Computed values

Compound, System, Functional, Remark, "TS energy shift, covered minus clean surface, gas-referenced [eV]"
the reaction MoO2Cl2* + Si* → MoO2Cl* + SiCl* on Mo(110) precovered with 10.7 Si per nm², 1.12 nm² cell, r2SCAN+rVV10//rev-vdW-DF2, the same calculation in rev-vdW-DF2 missed its lab check on clean surfaces' barriers; the surface itself rearranges; the clean surface's value is doubtful, 2.75